HISS run on K2Sn3Te5 (space group C2/m), (100) surface plane, thickness t = 13.6 Å (remark: doubtful: it includes the strain energy of another functional's geometry) finished: surface energy = 0.08 J/m²
HSE12s run on tetragonal rutile vanadium dioxide finished: magnetic moment = 0.33 μB per atom
r2SCAN meta-GGA run on fluorite-type AuIn2, Gd_In defect, on 1 of 16 sublattice sites finished: spin polarisation near the Fermi level = 1.78 %, net spin moment of the cell = 7.52 μB, largest spin moment on one atom = 7.168 μB
HSE06 hybrid DFT run on MgZnO2 (space group Pmmn), (100) surface plane, thickness t = 4.5 Å finished: electron affinity = 4.08 eV
r2SCAN meta-GGA run on CsKNa2Te2 (space group P4mm), Vac_Cs^{×} defect, periodic cell with 24 atoms finished: mean outward shift of the defect site's first shell of neighbours = -0.039 Å, largest shift of a host atom = 0.184 Å
r2SCAN+D3(BJ) run on In3GaSb4Se4Te8 (space group Pm) (remark: doubtful: the cell and its end members may not have kept one structure) finished: energy of mixing from InSbSeTe2 and GaSbSeTe2 in the R3m structure = 10.22 meV/atom
TM run on Al2BP2As (space group P3m1), (11-20) surface plane, thickness t = 7.4 Å finished: calculated smallest direct gap = 1.064 eV
HSE06 hybrid DFT run on Sc4Ru3Si, thin film exposing the (110) face, around 9 Å in thickness, indices relative to the ordered structure's axes, outermost Ru exchanged for Ir finished: work function = 4.16 eV
EAM (force field) run on CoNiCu2 (space group P3m1) finished: volume = 11.4 Å³ per atom
rVV10 run on Hf3Te2 (space group I4/mmm), Gd_Hf defect (10-fold site), on 1 of 15 sublattice sites finished: substitution energy = 0.71 eV
r2SCAN meta-GGA run on Zr8Ga3Co (space group P422) finished: bulk modulus = 114 GPa
BEEF-vdW run on Sr2AsI, thin film exposing the (11-20) face, around 9 Å in thickness, indices relative to the ordered structure's axes, outermost As exchanged for Sb finished: electron affinity = 3.05 eV
PET-OMat-S (machine-learned potential) run on LiRh4GaO8 (space group F-43m), neutral Ga-on-Li antisite, 56-atom cell, from the pure elements finished: formation energy = 2.23 eV
MS0 run on MgCuInTe3 (space group Cm), (010) surface plane, thickness t = 4.4 Å finished: ionization energy = 5.09 eV
r2SCAN meta-GGA run on Fr2Ag4Cu2Te3S (space group Cm) finished: density = 5.341 g/cm³, mean distance to the nearest neighbour = 2.641 Å, lattice constant a = 17.95 Å, lattice constant b = 6.082 Å, lattice constant c = 9.513 Å, β of the conventional cell = 121.8 °
r2SCAN+D3(BJ) run on Ca3PdGe3 (space group Cmcm), C_i^{×} defect, 28-atom supercell, referenced to the pure elements (remark: doubtful: it includes the strain energy of another functional's geometry) finished: formation energy = 2.08 eV